Computed values

r²SCAN+rVV10 predicts that Y6Bi3Sb2Se in C2/m has a D(E<sub>F</sub>) of 0.20 per eV per atom.

r2SCAN meta-GGA predicts that Cr<sub>2</sub>Pt<sub>6</sub>B in #225 has a D(E<sub>F</sub>) of 0.82 per eV per atom.